HgAs$_2$ [#12] by r²SCAN+rVV10 => C$_{11}$ 43.9 GPa, C$_{12}$ 19.8 GPa, C$_{13}$ 43.9 GPa, C$_{22}$ 96.1 GPa, C$_{23}$ 32.7 GPa, C$_{33}$ 80.4 GPa
GaPdRh [#107] by r²SCAN => ε″ (interband, 0.5 eV) 35, ε″ (interband, 0.75 eV) 34, ε″ (interband, 1 eV) 33, ε″ (interband, 1.25 eV) 32, ε″ (interband, 1.5 eV) 24, ε″ (interband, 2 eV) 18
Au5Ga2Sn2 [C2/m] by r²SCAN => mean atomic volume 21.6 Å^3/atom
Ca$_4$As$_3$ [#55] by r²SCAN+rVV10 => bulk elastic modulus 46 GPa
AlRhCrTi [#216] by r²SCAN => E$_f$ -0.59 eV/atom
La$_5$Ge$_2$As [#140] by r²SCAN => computed energy band gap 0.00 eV
cubic AlKO$_2$ by r²SCAN => bulk elastic modulus 100 GPa
AuPd$_2$RhMg$_4$ [#166] by r²SCAN => mean atomic volume 15.8 Å^3/atom
ScBaLiF$_6$ [#163] by r²SCAN => energy above the ground-state hull 39 meV per atom, cohesive energy of the solid 5.43 eV/atom, density 3.63 g/cc
Y2Ni2Pt5Cu [P4/mbm] by r²SCAN => D(E$_F$) with spin-orbit interaction 0.52 per eV per atom, atomization energy per atom with SOC 5.42 eV/atom
IrFe$_3$Sc$_2$ [#194] by r²SCAN => minimum Fe–Fe interatomic distance 2.44 Å, shortest Fe–Ir distance 2.57 Å, shortest Sc–Ir distance 2.93 Å
Pt2GeBi3 [Pm] by r²SCAN+rVV10 => ρλ along the worst axis 32.5 ×10⁻¹⁶ Ω m²